Computed values

[PET-OMAD-S (machine-learned potential)] Au7Cu2In2 (#71), +3% biaxial strain in the (001) plane, other dimensions held: energy relative to the unstrained cell = 23.71 meV/atom, mean in-plane stress, positive in tension = 6.703 GPa
[r2SCAN] Cu2CdIn2Se5 (#8), -1.6% biaxial strain in the (001) plane: energy relative to the unstrained cell = 2.755 meV/atom, mean in-plane stress, positive in tension = -1.101 GPa
[PET-OMAD-S (machine-learned potential)] K3Mg2F7 (I4/mmm), -3% biaxial strain in the (001) plane, other dimensions held: energy relative to the unstrained cell = 12.40 meV/atom, mean in-plane stress, positive in tension = -5.198 GPa
[EAM (force field)] W3Mo2 (#69), -1.5% uniaxial strain along [001]: energy relative to the unstrained cell = 4.193 meV/atom, uniaxial stress, positive in tension = -5.630 GPa
[rev-vdW-DF2] MoO3 (#63), -2% uniaxial strain along [100]: energy relative to the unstrained cell = 6.944 meV/atom, uniaxial stress, positive in tension = -8.141 GPa
[r²SCAN+D3(BJ)] ZrTi3Se12 (#8), -1% uniaxial strain along [100]: energy relative to the unstrained cell = 0.788 meV/atom, uniaxial stress, positive in tension = -1.024 GPa
[PET-OMAD-S (machine-learned potential)] Cs3Rb3Bi2 (P3m1), +1.6% biaxial strain in the (0001) plane: energy relative to the unstrained cell = 1.878 meV/atom, mean in-plane stress, positive in tension = 0.343 GPa
[MACE-MPA-0 (machine-learned potential)] ZrB12 (#225), +1% biaxial strain in the (001) plane: energy relative to the unstrained cell = 1.843 meV/atom, mean in-plane stress, positive in tension = 3.764 GPa
[r2SCAN] CuNbO3 (C2/m), +4.5% uniaxial strain along [100]: energy relative to the unstrained cell = 6.030 meV/atom, uniaxial stress, positive in tension = 3.464 GPa
[CHGNet 0.3.0 (machine-learned potential)] Nb5B6 (#65), +1.5% uniaxial strain along [010]: energy relative to the unstrained cell = 1.266 meV/atom, uniaxial stress, positive in tension = 2.361 GPa
[CHGNet 0.3.0 (machine-learned potential)] Mg2ZrTiO6 (#146), +1.2% biaxial strain in the (11-20) plane: energy relative to the unstrained cell = 2.039 meV/atom, mean in-plane stress, positive in tension = 2.393 GPa
[rigid-ion Morse (force field)] Zn4SiGe3O12 (Cm), +1% biaxial strain in the (010) plane: energy relative to the unstrained cell = 0.750 meV/atom, mean in-plane stress, positive in tension = 0.861 GPa
[r2SCAN] Rb2AgBiBr6 (Fm-3m), +2% uniaxial strain along [111], other dimensions held: energy relative to the unstrained cell = 1.332 meV/atom, uniaxial stress, positive in tension = 0.640 GPa
[SevenNet-l3i5+D3(BJ) (machine-learned potential)] MgIn2S4 (#186), +0.5% uniaxial strain along [1-100]: energy relative to the unstrained cell = 0.081 meV/atom, uniaxial stress, positive in tension = 0.230 GPa
[MACE-MPA-0 (machine-learned potential)] SnSi4Ge5 (#44), +6.75% shear strain between [100] and [001]: energy relative to the unstrained cell = 14.80 meV/atom, shear stress = 3.035 GPa
[MACE-MPA-0 (machine-learned potential)] Zr5CdPb3 (#193), +0.5% biaxial strain in the (0001) plane: energy relative to the unstrained cell = 0.859 meV/atom, mean in-plane stress, positive in tension = 1.173 GPa